Calculated properties

2×1-reconstructed Ge(001), otherwise H-terminated, reaction SiH3CH3(g) → SiH2CH3* + H* (dissociative adsorption; SiH2CH3 goes to the Ge atom and H to the Sn atom) at the two atoms of one dimer (bare Ge and bare Sn), 2.56 nm² cell; transition-state theory on HSE06-D3(BJ)//r2SCAN+rVV10 (remark: r2SCAN+rVV10 missed its lab check on barriers); lg(r/s⁻¹) per free surface site, gas → TS, 1 Torr, 300 °C: -2.1; lg(r/s⁻¹) per free surface site, gas → TS, 1 Torr, 400 °C: -1.4; lg(r/s⁻¹) per free surface site, gas → TS, 1 Torr, 500 °C: -1.0; log10 of the rate constant in s⁻¹ from the adsorbed state at 300 °C: 3.6; log10 of the rate constant in s⁻¹ from the adsorbed state at 400 °C: 4.9; log10 of the rate constant in s⁻¹ from the adsorbed state at 500 °C: 5.9
AlSc in Pm-3m, no. 221, silicon incorporated on the aluminum sublattice (Si<sub>Al</sub>), rich limits set by the pure elements or spontaneous vacancies, ignoring other compounds; PBEsol on r2SCAN geometries (remark: not checked against measurements); heat of solution of bulk silicon at the Sc-rich limit: -1.06 eV; heat of solution of bulk silicon at the Al-rich limit: -0.13 eV
intermediate complex on the reactant side of the transition state for the gas-phase insertion RuCl2(CO)3 + SiF2 → Ru(SiClF2)Cl(CO)3, singlet state; PW6B95-D3(BJ)//ωB97X-D3(BJ) (remark: not checked against measurements); ΔH(298 K) relative to separated reactants: -92.0 kJ/mol
ZrN in Fm-3m, no. 225, in shear on (111) along [1-10], other stresses relaxed; DFT (r2SCAN); d(Zr–N) of the most stretched bond at shear strain γ = 0%: 2.293 Å; d(Zr–N) of the most stretched bond at shear strain γ = 1.4%: 2.304 Å; d(Zr–N) of the most stretched bond at shear strain γ = 3.5%: 2.321 Å; d(Zr–N) of the most stretched bond at shear strain γ = 7%: 2.351 Å; d(Zr–N) of the most stretched bond at shear strain γ = 10.5%: 2.384 Å; d(Zr–N) of the most stretched bond at shear strain γ = 14%: 2.420 Å
H_i in a-In-Hf-Zn-O (In:Hf:Zn = 3:1:2), 145-atom sample no. 1; DFT (r2SCAN) (remark: a learned potential made the glass; not checked against measurements); E<sub>mean</sub> over all O sites − E<sub>min</sub> (lowest found), charge state +1: 0.76 eV; σ<sub>E</sub> over all O sites, q = +1: 0.33 eV
(111) face of bare platinum, ordered monolayer of the sulfonic acid C4H10O3S (R-SO3H → RSO3* + ½ H2, R = butyl); r2SCAN+rVV10 on rev-vdW-DF2 geometries (remark: not checked against measurements; a small difference, which magnifies errors; at one density or more, includes a rearrangement of the surface); reaction energy per additional molecule as coverage goes from 3.75 to 4.28 nm⁻² (negative if favourable): -2.0 eV; reaction energy per additional molecule as coverage goes from 4.28 to 5.00 nm⁻² (negative if favourable): -0.4 eV
amorphous Al2O3 with 7.2 F per nm², C atom (bonded to 3 H and Si; C-Si 1.87 Å) of intact adsorbed SiMe2(NMe2)2, coverage 0.90 per nm²; PBEsol ΔSCF on r2SCAN+rVV10 geometries (remark: not checked against measurements; one small patch, and a learned potential made the glass; the surface is metastable, as it has a lower form); C 1s core-electron binding energy shift (ΔCEBE) from C with 3 H and one Si as bonded neighbors in an isolated Me2Si(NMe2)2 molecule: 2.06 eV
interstitial H in amorphous In-Sn-O with an In/Sn atomic ratio of 5/1, charge -1, with H bonded to Sn at 1.74 Å, In at 1.85 Å, and 2.44 Å from the nearest O; DFT (r2SCAN) (remark: a learned potential made the glass; this method's wavenumbers just missed their lab check); highest hydrogen mode frequency, harmonic: 2102 cm-1; Bader charge of H: -0.46 e
clean GaSb(110), reaction Zn(CH3)2(g) → ZnCH3* + CH3* (dissociative adsorption; ZnCH3 goes to the Sb atom and CH3 to the Ga atom) at two bonded surface atoms (bare Ga and bare Sb), 1.58 nm² cell; ωB97M-V//r2SCAN+rVV10 (remark: not checked against measurements); ΔE<sub>ads</sub> before reaction (negative if bound): -0.77 eV; reaction energy from separated reactants to product: -1.29 eV
product complex (PC) of the gas-phase ligand-exchange reaction TaI<sub>5</sub> + Al(N(CH<sub>3</sub>)<sub>2</sub>)3 ⟶ Ta(N(CH<sub>3</sub>)<sub>2</sub>)I4 + Al(N(CH<sub>3</sub>)<sub>2</sub>)2I, singlet; ωB97X-D3(BJ); entropy minus the summed entropies of the isolated reactants, all at 1 bar and 298 K: -170.0 J/(mol K); I···Al separation in the additional bonding contact between the reactants: 2.77 Å; Mayer bond index of the additional I–Al bond joining the two reactants: 0.51; Hirshfeld group charge Q of the atoms originating from the first reactant: -0.03 e
the reaction CH3* → CH2* + H* on Si-terminated NbSi2(10-12) precovered with 7.8 CH3 per nm², 1.53 nm² cell; harmonic transition-state theory on r2SCAN+rVV10//rev-vdW-DF2 (remark: the same calculation in rev-vdW-DF2 missed its lab check on clean surfaces' barriers; the surface itself rearranges; the layer rearranges into a higher form than its reference, and a lower one may exist; may include a further rebuilding of the surface); log10 k<sub>f</sub>(200 °C) in s⁻¹: 7.0; log10 k<sub>f</sub>(300 °C) in s⁻¹: 8.0; log10 k<sub>f</sub>(400 °C) in s⁻¹: 8.7
MoBr<sub>2</sub> adsorbed on the Si-terminated Mo<sub>3</sub>Si(110) surface precovered with 17.7 Si atoms/nm², 1.35 nm² cell; rev-vdW-DF2 (remark: this method missed its lab check on clean surfaces; the surface itself rearranges; the search may have missed a lower arrangement of the layer); E<sub>form</sub> (ref. Mo(s), HBr(g), H<sub>2</sub>(g)): -2.44 eV; change in adsorption energy relative to the clean surface (positive = weaker binding): 0.04 eV
As<sub>2</sub>Se<sub>3</sub> glass, reaction As-Se + HCl → As-Cl + H-Se of one molecule with one As-Se bond, mean over 3 typical bonds; PBE0-D3(BJ) on r2SCAN+rVV10 geometries (remark: barely checked against measurements; a learned potential made the glass; probably about 0.2 eV too low, to judge by coupled cluster on molecules; many such bonds gave no path; at some sites a higher saddle may lie on the way); barrier to reaction from the molecule's energetically most favourable state beside the bond: 0.70 eV
HfSiO4 in I41/amd, Mn on Hf's site, charge +1, spin 2, about Cs symmetry, nucleus: Hf with 8 O at 2.06 to 2.38 Å, 3.9 Å from the atom with the most spin; hybrid DFT (HSE06) (remark: hardly checked against measurements for such a metal; the ground state is unsure; the isotropic part lacks core polarization); isotropic component of the ¹⁷⁷Hf hyperfine tensor: -3.34 MHz; dipolar ¹⁷⁷Hf hyperfine coupling constant T (A∥ = a<sub>iso</sub> + 2T): -0.05 MHz
first transition state in the aqueous oxidation of the Si-Ge bond of SiH2(OH)-GeH3 (a cluster model of SiGe) by H2O2 with F⁻, 3 further explicit waters, etchant at 1 mol/L, its parts already together, multistep oxidation; at this point: Si-O forms and H transfer; ωB97M-V/SMD//B3LYP-D4; Si-Ge WBO (bond to leaving group): 0.91; IAO partial charge of the central Si: 0.91 e; IAO partial charge of the leaving germanium atom: 0.13 e; WBI(Si–O, forming): 0.29
aqueous cleavage of the Si-Si bond of SiH(OSiH3)(SiH3)-SiH3 (a cluster model of silicon's native oxide) by F⁻ with NH4⁺, 3 further explicit waters, etchant at 1 mol/L, its parts already together, associative path; LC-ωPBE-D3(BJ)/SMD//B3LYP-D4 (remark: this method missed its lab check; no saddle was found, so a constrained structure stands in for it); G<sub>rel</sub> of the 1st TS (forming Si–F bond, 25 °C, zero at separated reactants): 42.6 kJ/mol; ΔG(TS2, Si–Si cleavage) vs. separated reactants at 25 °C: 91.1 kJ/mol
MFM capacitor at V = 0 (film: Pca21 Hf<sub>0.5</sub>Zr<sub>0.5</sub>O<sub>2</sub> (111), both electrodes: Ru (0001)), 6 cation planes thick, ordered alloy, hcp Ru strained to fit the film, abrupt single-domain model, polarization counted from cubic fluorite, with V in place of all the outermost cations and 1/2 O added for each outermost cation at its top interface, polarized toward the top interface, planes counted from the interface that the polarization points away from; r2SCAN+rVV10 (remark: not checked against measurements; the film became distorted at an interface); mean net Bader charge on the cations of cation layer 1: 2.58 e; mean net Bader charge on the cations of cation layer 2: 2.67 e; mean net Bader charge on the cations of cation layer 3: 2.67 e; mean net Bader charge on the cations of cation layer 4: 2.67 e; mean net Bader charge on the cations of cation layer 5: 2.67 e; mean net Bader charge on the cations of cation layer 6: 2.10 e
surface reaction IrCl(CO)<sub>3</sub>* → Ir(CO)<sub>3</sub>* + Cl* over IrSi(011), Si-terminated, axes b < a < c, with a preadsorbed Si density of 7.6 per nm², 1.57 nm² cell; harmonic transition-state theory on optB88-vdW//rev-vdW-DF2 (remark: the same calculation in rev-vdW-DF2 missed its lab check on clean surfaces' barriers; no saddle, as the path falls straight to the products; may be too fast, as any rise to the separated fragments isn't counted); reactive sticking coefficient at 300 °C (log10): 0.0
MgO in Fm-3m, Pb on Mg's site, charge +1, spin 1/2, about Oh symmetry, nucleus: O with 5 Mg at 2.02 to 2.16 Å and 1 Pb at 2.24 Å, 2.24 Å from the atom with the most spin, mean of 6 alike; DD-PBE0 on HSE06 geometries; ¹⁷O Fermi contact term: -80.7 MHz; ¹⁷O dipolar hyperfine coupling T (A∥ = a<sub>iso</sub> + 2T): -18.8 MHz; ¹⁷O quadrupolar coupling constant C<sub>Q</sub>: -1.67 MHz; spin density integrated over the atom's Voronoi cell: 0.109 electrons
o-HfO<sub>2</sub> in Pca2<sub>1</sub>, no. 29, fluorine–scandium complex (F<sub>O</sub>–Sc<sub>Hf</sub>), charge -1, spin 1/2, on the O site with 3 Hf at a mean 2.10 Å, about C1 symmetry, nucleus: Sc with 6 O at 2.11 to 2.36 Å and 1 F at 2.14 Å, part of the defect, 3.89 Å from the atom with the most spin; PBEsol on HSE06 geometries (remark: this charge is never the stable one; the electron may be partly the host's own); spin density integrated over the atom's Voronoi cell: 0.014 electrons
monoclinic ZrO<sub>2</sub> in P2<sub>1</sub>/c, no. 14, carbon–niobium complex (C<sub>O</sub>–Nb<sub>Zr</sub>), charge -2, spin 1/2, on the O site with 4 Zr at a mean 2.21 Å, about C1 symmetry, nucleus: C with 1 Nb at 2.02 Å and 3 Zr at 2.15 to 2.21 Å, part of the defect, 2.02 Å from the atom with the most spin; hybrid DFT (HSE06); isotropic ¹³C hyperfine coupling constant: -14.1 MHz; dipolar part of the ¹³C hyperfine interaction, (A∥ − A<sub>iso</sub>)/2: 2.67 MHz; spin density integrated over the atom's Voronoi cell: -0.001 electrons; s-orbital spin population in the atom's PAW sphere: -0.002 electrons; integrated p spin density inside the atomic PAW sphere: -0.013 electrons
Si(100)-(2×1), with one F on each dimer atom, etch step F(g) → F (on its neighbour Si), with the surface's Si-Si parted (the first reaction of F• near the Ge-Si back bond of (*Si)2(*SiF)GeF; Ge in place of the reacting Si atom), 1.18 nm² cell; HSE06-D3(BJ)//r2SCAN+rVV10 with a ωB97M-V cluster correction (remark: not checked against measurements); reaction energy relative to the separated reactants: -3.26 eV
vacant Al site close to the coherent, pseudomorphic Al<sub>0.5</sub>Ga<sub>0.5</sub>N/GaN(0001) interface, 4.1 Å into the Al0.5Ga0.5N from interface 1, the Ga face, (0001), of GaN against Al0.5Ga0.5N, at a site bonded to 4 N; DFT (r2SCAN) (remark: one site in one model; the defect moves or rebonds away from this site; not converged with the cell's size; the same calculation in HSE06 missed its lab check); disproportionation energy U_eff for 2 D^q → D^(q+1) + D^(q−1), q = +3: 0.92 eV
Al<sub>2</sub>O<sub>3</sub> on (0001) GaN, N atom (bonded to 4 Ga at 1.90 to 2.00 Å; 2.5 Å from the defect's centre; 1.6 Å into the GaN from the interface at the Ga face (0001) of GaN) at interstitial H (charge -1; 0.1 Å into the amorphous Al2O3 from the interface at the Ga face (0001) of GaN) in a stack; HSE06 ΔSCF (remark: atoms' shifts narrowly missed their lab check; one small model of the interface; the glass has partly ordered); E<sub>B</sub>(N 1s, with defect) − E<sub>B</sub>(N 1s, same atom without defect): -0.98 eV